Simulation summary

crystal & case & functional & remark & C_Q(⁷¹Ga) [MHz] \\
\hline
amorphous InGaZnO4 & Ga atom (bonded to 4 O; 3.73 Å from the defect) at an O vacancy holding one H (charge +1; as H on metal; the missing O was bonded to 2 In, 1 Ga and 1 Zn; nearest metals Ga at 1.7 Å, In at 2.4 Å, Zn at 2.6 Å, In at 2.8 Å and Zn at 3.2 Å) & HSE06 on r2SCAN geometries & such values missed their lab check; a learned potential made the glass & 24.5 \\